DFT results

When an As dangling bond backed by one each of As, Ga and In, with Se in the As position, near the interface of Al2O3 on As-terminated In0.5Ga0.5As(001) (in In0.5Ga0.5As, 1.3 Å from the lower As-terminated In0.5Ga0.5As(001)/Al2O3 interface (no. 2)) is calculated with TASK (remark: one site in one model; shallow levels aren't counted), the q(EF = E_VBM), In0.5Ga0.5As is 0.00 e and the stable charge state at the CBM of In0.5Ga0.5As is -2 e.